Computed values

crystal, space group, method, result
Ba2MgGa3Al4, P-4m2, r2SCAN meta-GGA, "electrons per atom (filled shells, Ba 5p) 5.9; band centre from the Fermi level (filled shells, Ba 5p) -13.59 eV; electrons per atom (filled shells, Ga 4s) 1.1; band centre from the Fermi level (filled shells, Ga 4s) -6.62 eV; electrons per atom (filled shells, Ga 4p) 2.6; band centre from the Fermi level (filled shells, Ga 4p) -2.79 eV"
Rb2Cu2PdBr6, C2/m, r2SCAN+rVV10, "electrons per atom (filled shells, Br 4p) 5.5; band centre from the valence band top (filled shells, Br 4p) -3.08 eV"
V2CrMn, P4/mmm, r2SCAN meta-GGA, "electrons per atom (filled shells, V 3d) 3.9; band centre from the Fermi level (filled shells, V 3d) -1.68 eV; electrons per atom (filled shells, Cr 3d) 5.2; band centre from the Fermi level (filled shells, Cr 3d) -1.60 eV; electrons per atom (filled shells, Mn 3d) 5.9; band centre from the Fermi level (filled shells, Mn 3d) -2.12 eV"
LaY3Al2, Pmc21, r2SCAN meta-GGA, "electrons per atom (filled shells, Al 3p) 2.4; band centre from the Fermi level (filled shells, Al 3p) -1.54 eV"